intermediate 1 in the scission of the Si-Ge bond of SiGe (cluster model Si(GeH3)(SiH3)(OH)-GeH3) by the OH⁻ anion in an aqueous medium, 3 further explicit waters, etchant at 1 mol/L, associative path; at this point: adduct / B3LYP-D4/C-PCM / Si–Ge distance to the leaving group 2.627 Å
intermediate 2 for OH⁻/N(CH3)4⁺ cleavage of the Si–Ge bond in Si(GeH3)3–GeH3, a cluster model of SiGe, in water, 3 further explicit waters, etchant at 1 mol/L, its parts already together, associative path; at this point: with the bond broken and a new group on the center / B3LYP-D4/C-PCM / Si–Ge distance to the leaving group 4.274 Å / length of the new Si-O bond 1.677 Å / angle subtended at the central atom by the added group and the leaving group 43 °
third transition state in the aqueous cleavage of the Si-Ge bond of SiH(OH)2-GeH3 (a cluster model of SiGe) by water (helped by H3PO4), 3 further explicit waters, etchant at 1 mol/L, associative path; at this point: H transfer / B3LYP-D4/C-PCM / Si–Ge distance to the leaving group 4.735 Å / magnitude of the imaginary frequency ν‡ 804 cm-1
the first intermediate in the aqueous cleavage of the Si-Ge bond of Si(GeH3)(OH)2-GeH3 (a cluster model of SiGe) by F⁻, 2 further explicit waters, etchant at 1 mol/L, associative path; at this point: adduct / B3LYP-D4/C-PCM / Si–Ge distance to the leaving group 2.423 Å / length of the new Si-F bond 1.765 Å / angle subtended at the central atom by the added group and the leaving group 87 °